4H-SiC, pair made of gallium substituting for silicon and vanadium substituting for silicon, minimum-energy configuration at every charge state by hybrid DFT (HSE06) (remark: the pair may not be bound; not checked against measurements) => (-/2-) CTL above the VBM 2.60 eV, pressure derivative of the (-1/-2) level position above the valence-band maximum 17 meV/GPa, rate of change with pressure of E$_{C}$ − E$_{T}$ for the (-1/-2) level -15 meV/GPa
hydroxylated β-Ga$_{2}$O$_{3}$(010) with 5.8 terminal and 5.8 bridging OH/nm², reaction O-GaEt2* + OH → O-GaEt(OH)* + Et (ligand's substitution by a radical; following O-H* + GaEt3 → O-GaEt2* + C2H6; the grafted Ga is bonded to one O and one OH of the surface), lateral cell area of 1.37 nm² by RPBE//r²SCAN+rVV10 (remark: not checked against measurements; no saddle was found; the path ends above the lowest product, and the step's own rise may be far lower) => energetic span of the reaction path, desorption included (largest rise from any state to a later one) 0.00 eV